{"formula": "rock-salt MgO with 8 Sr for Mg in 16 formula units", "case": "one quasi-random cell, stress-free", "xc": "HSE06 on r2SCAN+rVV10 geometries", "remark": "not checked against measurements", "energy relative to 0.5 rock-salt MgO + 0.5 rock-salt SrO [meV per formula unit]": 395.5}